First-principles data

r2SCAN+rVV10 gives Ba₄As₂Te [I4₁/amd, #141] an avg. Bader charge (Ba) of 1.30 e, an avg. Bader charge (As) of -1.86 e and an avg. Bader charge (Te) of -1.48 e.